Calculated properties

Ag2 Ca1 Si4 Sr1 Zn2 (space group C222) / mBEEF / density of electronic states g(E) within roughly 0.2 eV on either side of the Fermi level 0.220 states/eV per atom
C2 Cr1 Mo1 Ta1 V1 (space group P4mm) / optB88-vdW / density of electronic states g(E) within roughly 0.2 eV on either side of the Fermi level 0.551 states/eV per atom
N2 V1 Zr1 (space group Pmma) / r2SCAN / density of electronic states g(E) within roughly 0.2 eV on either side of the Fermi level 0.350 states/eV per atom / spin polarization P close to the Fermi level 12.35 % / maximum site-projected spin moment 1.095 μB
Ru2AlGa (space group P4/mmm) / r2SCAN+rVV10 / density of electronic states g(E) within roughly 0.2 eV on either side of the Fermi level 0.789 states/eV per atom / mean Fermi velocity ⟨vF⟩ 4.911 10⁵ m/s
Ag1 Ti1 Zn2 (space group Fm-3m), keeping the ZrAgZn2 lattice / WC / density of electronic states g(E) within roughly 0.2 eV on either side of the Fermi level 0.692 states/eV per atom / mean Fermi velocity ⟨vF⟩ 3.096 10⁵ m/s
Ir1 Ru7 (space group Cmm2) / LAK / density of electronic states g(E) within roughly 0.2 eV on either side of the Fermi level 0.750 states/eV per atom
MoCo5 (space group Cmmm), on the lattice of MoPd5 / HSE06 (remark: doubtful: the cell isn't fully relaxed) / density of electronic states g(E) within roughly 0.2 eV on either side of the Fermi level 0.397 states/eV per atom / spin polarization P close to the Fermi level -27.16 % / maximum site-projected spin moment 2.345 μB
Eu3 In1 O1 (space group Pm-3m) / LDA+U / density of electronic states g(E) within roughly 0.2 eV on either side of the Fermi level 0.595 states/eV per atom / spin polarization P close to the Fermi level -37.46 % / maximum site-projected spin moment 6.810 μB